{"formula": "ErCuSi", "sg": "P63/mmc, No. 194", "xc": "r2SCAN", "ε2 at 0.5 eV excluding the intraband (Drude) term": 6.4, "ε2 at 0.75 eV excluding the intraband (Drude) term": 12, "ε2 at 1 eV excluding the intraband (Drude) term": 64, "ε2 at 1.25 eV excluding the intraband (Drude) term": 37, "ε2 at 1.5 eV excluding the intraband (Drude) term": 24, "ε2 at 2 eV excluding the intraband (Drude) term": 15}
{"formula": "Cr5RhIr6", "sg": "Immm, No. 71", "xc": "r2SCAN", "Cr 3d orbital occupancy per atom": 5.0, "occupied Cr 3d band centre relative to EF [eV]": -2.07, "Rh 4d orbital occupancy per atom": 8.2, "occupied Rh 4d band centre relative to EF [eV]": -3.39, "Ir 5d orbital occupancy per atom": 7.9, "occupied Ir 5d band centre relative to EF [eV]": -3.32}
{"formula": "C26H38Ge2N4", "sg": "P-1, No. 2", "xc": "r2SCAN+rVV10", "N 2p orbital occupancy per atom": 3.6, "occupied N 2p band center relative to the valence band maximum [eV]": -4.97, "H 1s orbital occupancy per atom": 0.7, "occupied H 1s band center relative to the valence band maximum [eV]": -5.76, "Ge 4s orbital occupancy per atom": 1.6, "occupied Ge 4s band center relative to the valence band maximum [eV]": -5.60}
{"formula": "Ba3Fe2RhO9", "sg": "P-3m1, No. 164", "xc": "r2SCAN+U shifted to the HSE06 gap", "no(589 nm)": 2.88, "refractive index nc at 589 nm": 3.20}
{"formula": "Ba2AgZn3Al4", "sg": "P-4m2, No. 115", "xc": "r2SCAN", "shear modulus μ [GPa]": 28.3, "modulus of elasticity in tension [GPa]": 71.9, "Poisson's ratio σ": 0.27, "volumetric mass density [g/cm^3]": 5.00, "bulk modulus (K) [GPa]": 52.8, "universal anisotropy index (5G_V/GR + KV/KR − 6)": 0.63}
{"formula": "Ca12PdZn6", "sg": "Im-3, No. 204", "xc": "r2SCAN", "Re(ε) at 633 nm": -10, "imaginary dielectric function ε2(633 nm)": 7.8}
{"formula": "Rb4VTe4", "sg": "P42/nmc, No. 137", "xc": "r2SCAN+rVV10", "cell volume per atom [A^3/atom]": 43.0}
{"formula": "Ba4SrS5", "sg": "Immm, No. 71", "xc": "HSE06", "calculated band gap [eV]": 3.15}